Calculated properties

DFT (r2SCAN) run on Sc5Ge2Te2 [Cmce] finished: per-atom electron population of the occupied Sc(3d) states = 2.0, centroid of the occupied Sc 3d PDOS (E_F = 0) = -2.13 eV, per-atom electron population of the occupied Ge(4s) states = 1.4, centroid of the occupied Ge 4s PDOS (E_F = 0) = -8.99 eV, per-atom electron population of the occupied Ge(4p) states = 3.3, centroid of the occupied Ge 4p PDOS (E_F = 0) = -2.77 eV
r2SCAN+U run on lithium vanadium oxyfluoride [C2/m] finished: per-atom electron population of the occupied V(3d) states = 3.2, occupied V 3d band centre relative to the VBM = -2.61 eV, per-atom electron population of the occupied O(2p) states = 5.1, occupied O 2p band centre relative to the VBM = -4.47 eV, per-atom electron population of the occupied F(2p) states = 5.8, occupied F 2p band centre relative to the VBM = -5.62 eV
r2SCAN+rVV10 run on C12H30N4O4 [P-1] finished: stiffness matrix element C45 = -4.0 GPa, stiffness matrix element C46 = -5.2 GPa, stiffness matrix element C56 = 4.3 GPa
DFT (r2SCAN) run on FeRu2Ir [Pnma] finished: mean atoms-in-molecules (AIM) basin volume for Fe = 10.0 Å^3, mean atoms-in-molecules (AIM) basin volume for Ru = 13.8 Å^3, mean atoms-in-molecules (AIM) basin volume for Ir = 15.5 Å^3
DFT (r2SCAN) run on MgPdZn2 [Pmmn] finished: unscreened Drude ħω_p = 6.97 eV, lowest principal unscreened plasma frequency = 5.92 eV, first (lowest) plasmon energy = 12.61 eV, quasi-static Q_LSPR (−ε_1/ε_2) at 633 nm = 1.4, solar absorptivity of the opaque material = 27 %, visible light transmittance of a 10 nm film = 38 %
DFT (r2SCAN) run on Ca2MgAsN [P4/mmm] finished: V_zz(N) = 3.59 ×10²¹ V/m², EFG asymmetry parameter η at the N site = 0.00, modulus of the nitrogen nuclear quadrupole coupling e²Qq/h = 1.78 MHz, highest zero-field quadrupole resonance frequency of the N nuclei = 1.33 MHz
r2SCAN + SOC run on Fr4TlCl5 [I4] finished: valence-band spin splitting Δ_v = 1 meV, conduction-band spin splitting Δ_c = 10 meV
DFT (r2SCAN) run on La9AlGe3S21 [R3] finished: E_hull = 0.0 meV/atom, cohesive energy = 5.23 eV per atom, crystal density = 4.42 g/cm3
DFT (r2SCAN) run on SrGa [Cmcm] finished: ΔH_f = -0.48 eV per atom
DFT (r2SCAN) run on W4SiB [P4/mcc] finished: 450 nm reflectance = 52 %, 550 nm reflectance = 54 %, 633 nm reflectance = 52 %, 650 nm reflectance = 52 %
DFT (r2SCAN) run on Cr2NiRu [P4/mmm], Ru-99 Mossbauer data finished: ruthenium isomer shift referenced to metallic ruthenium = 0.10 mm/s, Ru quadrupole coupling constant = 0.18 mm/s, V_zz(Ru) = 2.32 ×10²¹ V/m², EFG asymmetry parameter η at the Ru site = 0.00
DFT (r2SCAN) run on Cs2ReF6 [P-3m1] finished: per-atom electron population of the occupied Cs(5p) states = 6.0, occupied Cs 5p band centre relative to the VBM = -7.55 eV, per-atom electron population of the occupied Re(5d) states = 4.4, occupied Re 5d band centre relative to the VBM = -3.37 eV, per-atom electron population of the occupied F(2p) states = 5.6, occupied F 2p band centre relative to the VBM = -4.93 eV
DFT (r2SCAN) run on Ag4In3Sn [Pmm2] finished: mean atoms-in-molecules (AIM) basin volume for Ag = 20.5 Å^3, mean atoms-in-molecules (AIM) basin volume for In = 21.7 Å^3, mean atoms-in-molecules (AIM) basin volume for Sn = 23.7 Å^3
DFT (r2SCAN) run on Ti2NbAl3 [Cmmm] (remark: metallic, and in good metals electrons carry most of the heat) finished: electronic contribution to the thermal conductivity at 300 K (Wiedemann–Franz law) = 37 W m-1 K-1, B/G = 1.73, longitudinal speed of sound = 7.13 km s⁻¹, transverse sound velocity = 4.07 km s⁻¹, average sound speed v_avg = 4.53 km s⁻¹, T_Debye = 533 K, κ_L,min = 1.3 W m-1 K-1
r2SCAN+rVV10 run on Rb3K3Te2S4 [P-62m] finished: per-atom electron population of the occupied Te(5p) states = 4.8, occupied Te 5p band centre relative to the VBM = -1.56 eV, per-atom electron population of the occupied S(3p) states = 4.9, occupied S 3p band centre relative to the VBM = -2.22 eV
DFT (r2SCAN) run on Sr12Au6Al [Im-3] finished: bulk modulus B = 22 GPa
DFT (r2SCAN) run on SrAg4Ga [Cmmm] finished: stiffness matrix element C11 = 102 GPa, stiffness matrix element C12 = 41.9 GPa, stiffness matrix element C13 = 54.0 GPa, stiffness matrix element C22 = 105 GPa, stiffness matrix element C23 = 57.2 GPa, stiffness matrix element C33 = 127 GPa
DFT (r2SCAN) run on Gd2HfO5 [C2/c] finished: magnitude of the spin contribution to the gadolinium magnetic moment in the presence of SOC = 6.79 Bohr magnetons
DFT (r2SCAN) run on LaCu2InSn [P4/nmm] finished: per-atom electron population of the occupied In(5s) states = 1.2, centroid of the occupied In 5s PDOS (E_F = 0) = -5.66 eV, per-atom electron population of the occupied In(5p) states = 2.3, centroid of the occupied In 5p PDOS (E_F = 0) = -2.63 eV, per-atom electron population of the occupied Sn(5s) states = 1.4, centroid of the occupied Sn 5s PDOS (E_F = 0) = -7.67 eV
DFT (r2SCAN) run on YSc2Pd3 [P4/mmm] finished: Sc–Pd nearest-neighbor distance = 2.82 Å, Y–Pd nearest-neighbor distance = 3.06 Å
hybrid DFT (HSE06) run on C7H9FN2O2 [P-1] finished: theoretical E_g^dir = 4.42 eV, theoretical band gap in the presence of spin-orbit coupling = 4.28 eV
hybrid DFT (HSE06) run on Tl2AsHS4 [P1] finished: theoretical E_g^dir = 2.64 eV, theoretical band gap in the presence of spin-orbit coupling = 2.24 eV, theoretical direct band gap with SOC = 2.50 eV
DFT (r2SCAN) run on Hf2AuAl [P4/mmm] finished: plasma frequency = 4.73 eV, v_F,rms = 4.58 ×10⁵ m/s, resistivity–mean free path product (ρλ) = 11.1 ×10⁻¹⁶ Ω m², minimum unscreened plasma frequency = 3.66 eV, ω_p,max = 5.19 eV, ρ × λ (best axis) = 9.00 ×10⁻¹⁶ Ω m²
r2SCAN+U run on CuMg2IrO6 [P2_1/c] finished: V_zz(Cu) = -10.8 ×10²¹ V/m², EFG asymmetry parameter η at the Cu site = 0.09, modulus of the copper nuclear quadrupole coupling e²Qq/h = 57.3 MHz, highest zero-field quadrupole resonance frequency of the Cu nuclei = 28.7 MHz, V_zz(Mg) = 1.51 ×10²¹ V/m², EFG asymmetry parameter η at the Mg site = 0.47